Computed values

Within transition-state theory on optB88-vdW//r²SCAN+rVV10, the reaction O-H* + Hf(MeCp)2Me(OMe) → O-Hf(MeCp)2Me* + MeOH (Hf(MeCp)2Me(OMe) = methoxo(methyl)bis(methylcyclopentadienyl)hafnium) at a full inhibitor layer of acetic acid (bound by AcOH + OH* → C2H3O2* + H2O; 3.4 per nm²) on amorphous SiO2 with 4.1 OH per nm² (1.45 nm² cell, gas at 10 Pa) (remark: not checked against measurements; a spectator ligand has slipped on or left its metal; from a constrained structure, not a true saddle; one patch of a glass that a learned potential made; the slab has a lower form; with estimated vibrations) is found to have a log₁₀ of the net reaction rate per surface site (s⁻¹) at 150 °C, side reactions ignored of -16.5, a log₁₀ of the net reaction rate per surface site (s⁻¹) at 250 °C, side reactions ignored of -14.3 and a log₁₀ of the net reaction rate per surface site (s⁻¹) at 350 °C, side reactions ignored of -12.8.